Compound & System & Theory & Remark & Result \\
\hline
vacuum-separated HfO2 (110) slab containing 6 cation planes and constructed from the tetragonal structure (space group P42/nmc) & HF adsorbed on both surfaces at 2 per 26 Å² each, indexed to lattice parameters 3.6, 3.6 and 5.2 Å & r2SCAN on r2SCAN+rVV10 geometries & not checked against measurements; it may have no barrier to the lower form; only metastable & surface energy (mean of both faces, relative to the crystal and free HF at 0 K) -1.1 J m⁻²; energy with respect to the bulk monoclinic (P21/c) phase and isolated HF at 0 K -158.7 meV per cation \\
a free-standing (111) film of 4 cation layers cut from non-polar orthorhombic (Pbcn) Hf0.5Zr0.5O2 & indexed on a 4.9 × 5.7 × 5.2 Å cell, Hf and Zr in alternate planes, bare & LDA on r2SCAN+rVV10 geometries & not checked against measurements; it may have no barrier to the lower form; only metastable & surface energy (mean of both faces) 1.5 J m⁻²; energy with respect to the bulk monoclinic (P21/c) phase 762.5 meV per cation; absolute vacuum-level difference between the two surfaces 0.11 eV \\
vacuum-separated ZrO2 (110) slab containing 2 cation planes and constructed from the tetragonal structure (space group P42/nmc) & indices in the a, b, c = 3.6, 3.6, 5.2 Å setting, adsorbate-free, no symmetry breaking allowed & HSE06 on r2SCAN+rVV10 geometries & not checked against measurements; keeps its phase only while its symmetry is held & surface energy (mean of both faces) 2.6 J m⁻²; energy with respect to the bulk monoclinic (P21/c) phase 2254.0 meV per cation; absolute vacuum-level difference between the two surfaces 0.00 eV \\